First-principles data

According to EV93, NbPt$_{2}$Se$_{4}$Te$_{2}$ [Cm] (under uniaxial strain of +1% in the [010] direction, other dimensions fixed) has a calculated band gap of 0.00 eV.

According to r²SCAN, Sn2Ge11Si [R3m] (remark: doubtful) has a density of states within about 0.4 eV of the Fermi level of 0.119 states/eV per atom.

At the PBEsol+D3(BJ) level, Li2Ga2S3Te [C2] shows a volume of 21.2 Å³/atom.

At the SevenNet-l3i5 (machine-learned potential) level, TiTe3Se [Ama2] shows a lowest optical phonon at the zone centre (negative if imaginary) of 45.93 cm⁻¹.

According to r²SCAN, Pd2Ga [C2/m] has a bulk modulus of 160 GPa.

According to LDA, RbTe [Pbam] (+0.8% uniaxial deformation along [100]) has a calculated band gap of 0.77 eV.

At the HSE level, tetragonal YLuAl2O6 [P4/mmm, No. 123] shows a calculated smallest direct gap of 4.784 eV.

According to WC, chalcopyrite MgGeAs$_{2}$ has a calculated band gap of 0.52 eV.

According to GGA-PBEsol, Ag$_{2}$SnGeSi$_{2}$P$_{6}$ [P1] (ordering with P1 symmetry, 43% of pairs unlike) has an energy of formation of -0.05 eV/atom.

According to r²SCAN, TiPtNi$_{2}$Al$_{4}$ [R3m] has a volume of 13.6 Å³/atom.

At the HSE level, MgHg$_{2}$Zn$_{2}$Te$_{5}$ [C222] shows an energy of formation of -0.55 eV/atom.

At the HSE06+D3 level, C$_{20}$H$_{16}$Br$_{2}$ [P$\bar{1}$] (under an applied pressure of 4.5 GPa) (remark: doubtful) shows a hole mass (harmonic mean over directions) of 2.338 m_e.

According to PET-OMAD-S (machine-learned potential), Sr$_{3}$Au$_{2}$Sn$_{3}$Pb [P1] (ordering with P1 symmetry, 50% of pairs unlike) has a volume of 28.2 Å³/atom.

According to GGA-PBEsol, SrCaPb$_{4}$O$_{10}$ [P1] has an energy of formation of -1.47 eV/atom.

According to PET-OMat-S (machine-learned potential), VAu [P4/mmm] has a volume of 15.7 Å³/atom.

According to HSE, Ca4SiGe3 [Cm] has a density of states within about 0.2 eV of the Fermi level of 0.323 states/eV per atom.